DFT results

trirutile-type NiO6Ta2
functional: r2SCAN+U
pressure coefficient of the band gap dE_g/dP: 16.2 meV/GPa
calculated band-gap deformation potential dE_g/d ln V: -3.38 eV
calculated derivative of the smallest direct gap with respect to ln V: -4.19 eV
d ln M/d ln V: 0.06
modulus of hydrostatic compression: 209 GPa

B4Dy4F2O11 in C2/c
functional: r²SCAN
remark: 4f levels left out
pressure coefficient of the band gap dE_g/dP: 15.6 meV/GPa
calculated band-gap deformation potential dE_g/d ln V: -2.50 eV
calculated derivative of the smallest direct gap with respect to ln V: -2.40 eV
modulus of hydrostatic compression: 160 GPa

MgNi2O4 in Cm
functional: r2SCAN+U
pressure coefficient of the band gap dE_g/dP: -4.8 meV/GPa
calculated band-gap deformation potential dE_g/d ln V: 0.86 eV
d ln M/d ln V: 0.73
modulus of hydrostatic compression: 178 GPa

O24P6SbTi3V2 in R3
functional: r2SCAN+U
pressure coefficient of the band gap dE_g/dP: -20.2 meV/GPa
calculated band-gap deformation potential dE_g/d ln V: 2.13 eV
calculated derivative of the smallest direct gap with respect to ln V: 2.13 eV
d ln M/d ln V: 0.09
modulus of hydrostatic compression: 106 GPa

anti-B-sesquioxide-type Mg3N2
functional: r²SCAN
pressure coefficient of the band gap dE_g/dP: 50.6 meV/GPa
calculated band-gap deformation potential dE_g/d ln V: -6.10 eV
calculated derivative of the smallest direct gap with respect to ln V: -6.05 eV
modulus of hydrostatic compression: 121 GPa

MgO12P3TiV in Cc
functional: r2SCAN+U
pressure coefficient of the band gap dE_g/dP: -8.2 meV/GPa
calculated band-gap deformation potential dE_g/d ln V: 1.12 eV
calculated derivative of the smallest direct gap with respect to ln V: 1.16 eV
d ln M/d ln V: 0.07
modulus of hydrostatic compression: 137 GPa

C22H26N4O4 in P-1
functional: r2SCAN+rVV10
pressure coefficient of the band gap dE_g/dP: -63.4 meV/GPa
calculated band-gap deformation potential dE_g/d ln V: 0.63 eV
calculated derivative of the smallest direct gap with respect to ln V: 0.17 eV
modulus of hydrostatic compression: 9.9 GPa

CuAuGa2O4 in P-6m2
functional: r²SCAN
pressure coefficient of the band gap dE_g/dP: 12.2 meV/GPa
calculated band-gap deformation potential dE_g/d ln V: -2.08 eV
calculated derivative of the smallest direct gap with respect to ln V: -5.56 eV
modulus of hydrostatic compression: 171 GPa